{"formula": "BaSr2Sc2O6", "sg": "I4/mmm", "case": "Mg substituting for Sr, 1 in 6", "xc": "PBEsol", "remark": "doubtful: the cell's symmetry or starting geometry may have kept it from a lower structure", "energy of substitution [eV]": 1.95}
{"formula": "Rb4SSe", "sg": "P4/mmm", "case": "Cl substituting for S, 12.5% Cl", "xc": "r2SCAN", "remark": "doubtful: the moment doesn't fit the electron count, so bands are partly filled on this k-mesh", "net spin magnetisation per cell [μ_B]": 0.732, "maximum atom-resolved spin moment [μ_B]": 0.015}